First-principles data

B7InN8 (#35), at 4 GPa / rev-vdW-DF2 (remark: doubtful: the k-points may have missed a band edge, or a crossing of bands) / me* 0.86 m0